Computed values

hcp zirconium by DFT-r2SCAN => C33 168 GPa, C44 33.5 GPa, C66 44.2 GPa; vs experiment: C33 171.6 GPa (α, single crystal, 73 K), C44 32.1 GPa (hexagonal, single crystal, 298 K), C66 43.2 GPa (α, single crystal, 73 K)
rock-salt lithium fluoride by DFT-r2SCAN => C33 139 GPa, C44 67.3 GPa, C66 67.3 GPa; vs experiment: C44 63.2 GPa (single crystal)
rock-salt sodium fluoride by optB88-vdW => C33 111 GPa, C44 27.6 GPa, C66 27.6 GPa; vs experiment: C44 28 GPa (single crystal, 298 K, adiabatic)
titanite (calcium titanium silicate) in C2/c by r²SCAN+D3 => C33 260 GPa, C44 51.6 GPa, C66 69.4 GPa
Rb2CuCl4 in Cmce by revTPSS => C33 24.5 GPa, C44 12.7 GPa, C66 5.2 GPa
CeVO4 (cerium vanadate) in I4_1/amd by revPBE+D3 => C33 268 GPa, C44 38.8 GPa, C66 9.6 GPa
α-Sr3(PO4)2 in R-3m by r²SCAN0 => C33 211 GPa, C44 50.2 GPa, C66 48.7 GPa
gamma-Ge3N4 in Fd-3m by r²SCAN+D4 => C33 412 GPa, C44 247 GPa, C66 247 GPa